Q: What does r2SCAN meta-GGA give for Mg2VCr2O8 (#64)?
A: The net magnetic moment μ is 0.38 μB/atom.

Task: estimate the GGA-PBEsol result for MnP4 (#139) (relaxed from I4/mmm) (remark: not the ground state).
Answer: net magnetic moment μ 0.31 μB/atom